{"formula": "CdAlSbTe", "sg": "R3m", "xc": "HSE06's gap, shifted by Allen-Heine-Cardona theory (r2SCAN) and a learned potential's expansion (of a structure that only it relaxed)", "E_g (300 K, r2SCAN phonons) [eV]": 1.53}
{"formula": "Ca₃VO₆", "sg": "R3̄", "xc": "DFT (r2SCAN)", "bulk modulus K [GPa]": 114}
{"formula": "FeAsO₃", "sg": "Pnma", "xc": "hybrid DFT (HSE06)", "maximum on-site magnetic moment [μB]": 4.02, "net magnetization [T]": 0.00, "energy advantage of parallel spin alignment over the best alternative arrangement [meV per magnetic atom]": -97}
{"formula": "MnAl₃", "sg": "P1̄", "xc": "DFT (r2SCAN)", "maximum on-site magnetic moment [μB]": 2.66, "net magnetization [T]": 0.00, "magnitude of the spin polarization at the Fermi level [%]": 0.00, "energy advantage of parallel spin alignment over the best alternative arrangement [meV per magnetic atom]": -56.2}